Simulation summary

- dried amorphous SiO2, with strained, exposed Si and 1.4 free OH per nm², reaction AsH3 → AsH2* + H* (with the H going to the surface's O, opening one of the surface's Si-O bonds), 1.45 nm² cell: r²SCAN+rVV10 (remark: one patch of a glass that a learned potential made; the slab has a lower form) H-O distance at the transition state (a bond that the reaction forms) 1.51 Å, As-Si distance at the transition state (a bond that the reaction forms) 2.37 Å, As-H distance at the transition state (a bond that the reaction breaks) 1.59 Å, O-Si distance at the transition state (a bond that the reaction breaks) 2.14 Å, lower bound on the transition state's imaginary frequency 1056 cm-1, zero-point correction to the transition-state energy (relative to the separated reactants) 0.00 eV
- aminated (001) facet of monoclinic HfO2 with bridge sites occupied by NH2 at 3.8 groups/nm² and OH at 3.8 groups/nm², reaction BuSH → SBu* + H* (by S-H scission; BuSH = butanethiol), 1.06 nm² cell: r²SCAN+rVV10 (remark: the slab has a lower form) H-O distance at the transition state (a bond that the reaction forms) 1.25 Å, S-Hf distance at the transition state (a bond that the reaction forms) 2.88 Å, S-H distance at the transition state (a bond that the reaction breaks) 1.63 Å, lower bound on the transition state's imaginary frequency 796 cm-1
- a-Al2O3 (7.2 OH/nm²), reaction PhPO3H2 → C6H6O3P* + H* (by O-H scission; PhPO3H2 = phenylphosphonic acid), 1.11 nm² cell: r²SCAN+rVV10 (remark: one patch of a glass that a learned potential made; other bonds change too; the slab has a lower form) H-O distance at the transition state (a bond that the reaction forms) 1.29 Å, O-Al distance at the transition state (a bond that the reaction forms) 1.87 Å, O-H distance at the transition state (a bond that the reaction breaks) 1.17 Å, lower bound on the transition state's imaginary frequency 492 cm-1
- a-TiO2 (4.1 OH/nm²), reaction C2H5O* + H2 → EtOH + H* at a full inhibitor layer of ethanol (bound by EtOH + OH* → C2H5O* + H2O; 4.1 per nm²), 1.46 nm² cell: r²SCAN+rVV10 (remark: one patch of a glass that a learned potential made) H-O distance at the transition state (a bond that the reaction forms) 1.20 Å, H-Ti distance at the transition state (a bond that the reaction forms) 1.94 Å, H-H distance at the transition state (a bond that the reaction breaks) 1.04 Å, O-Ti distance at the transition state (a bond that the reaction breaks) 2.13 Å, lower bound on the transition state's imaginary frequency 1040 cm-1, zero-point correction to the transition-state energy (relative to the separated reactants) 0.12 eV
- TiN(111) terminated by a full O overlayer where the next N plane would sit, with one H per three O, reaction OH* + BuSH → SBu* + H2O (BuSH = butanethiol), 0.93 nm² cell: r²SCAN+rVV10 H-O distance at the transition state (a bond that the reaction forms) 1.00 Å, Ti-S distance at the transition state (a bond that the reaction forms) 2.52 Å, S-H distance at the transition state (a bond that the reaction breaks) 1.97 Å, Ti-O distance at the transition state (a bond that the reaction breaks, shortest of 3) 2.51 Å, Ti-O distance at the transition state (a bond that the reaction breaks, longest of 3) 4.21 Å, lower bound on the transition state's imaginary frequency 123 cm-1
- a-Ta2O5 (4.7 OH/nm²), reaction C2H3O2* + H2O → AcOH + OH* at a full inhibitor layer of acetic acid (bound by AcOH + OH* → C2H3O2* + H2O; 3.9 per nm²), 1.27 nm² cell: r²SCAN+rVV10 (remark: one patch of a glass that a learned potential made; the reference surface relaxed to a lower form; the slab has a lower form) H-O distance at the transition state (a bond that the reaction forms) 1.15 Å, O-Ta distance at the transition state (a bond that the reaction forms) 2.00 Å, O-H distance at the transition state (a bond that the reaction breaks) 1.26 Å, C-Ta distance at the transition state (a bond that the reaction breaks) 3.17 Å, O-Ta distance at the transition state (a bond that the reaction breaks, shorter of two) 2.19 Å, O-Ta distance at the transition state (a bond that the reaction breaks, longer of two) 3.47 Å
- hydroxylated m-ZrO2(-111) surface (4.5 bridging OH/nm²), reaction Hacac → acac* + H* (by O-H scission; Hacac = acetylacetone (enol)), 1.33 nm² cell: r²SCAN+rVV10 H-O distance at the transition state (a bond that the reaction forms) 1.43 Å, O-Zr distance at the transition state (a bond that the reaction forms) 2.25 Å, O-H distance at the transition state (a bond that the reaction breaks) 1.09 Å, lower bound on the transition state's imaginary frequency 451 cm-1